Simulation summary

Cu5Zn (C2/m) / DFT-r2SCAN / number of 3d electrons per copper atom in filled states 9.8 / normalized first moment of the occupied Cu 3d projected density of states about E_F -3.12 eV / number of 3d electrons per zinc atom in filled states 10 / normalized first moment of the occupied Zn 3d projected density of states about E_F -7.82 eV
Ag2Cd(CO3)2 (R-3) / DFT-r2SCAN / number of 4d electrons per silver atom in filled states 9.9 / barycentre of the filled part of the Ag 4d band referenced to the valence band edge E_v -1.65 eV / number of 4d electrons per cadmium atom in filled states 10 / barycentre of the filled part of the Cd 4d band referenced to the valence band edge E_v -6.91 eV / number of 2p electrons per carbon atom in filled states 1.4 / barycentre of the filled part of the C 2p band referenced to the valence band edge E_v -6.79 eV
Y8Ge3SbTe4 (R-3m) / r2SCAN+rVV10 / number of 4d electrons per yttrium atom in filled states 2.0 / number of 4s electrons per germanium atom in filled states 1.4 / normalized first moment of the occupied Ge 4s projected density of states about E_F -8.17 eV / number of 4p electrons per germanium atom in filled states 3.3 / normalized first moment of the occupied Ge 4p projected density of states about E_F -1.73 eV / number of 5s electrons per antimony atom in filled states 1.5
Rb2LiVO4 (Cmc21) / DFT-r2SCAN / number of 4p electrons per rubidium atom in filled states 6.0 / barycentre of the filled part of the Rb 4p band referenced to the valence band edge E_v -8.99 eV / number of 3d electrons per vanadium atom in filled states 3.0 / barycentre of the filled part of the V 3d band referenced to the valence band edge E_v -2.55 eV / number of 2p electrons per oxygen atom in filled states 5.0 / barycentre of the filled part of the O 2p band referenced to the valence band edge E_v -1.47 eV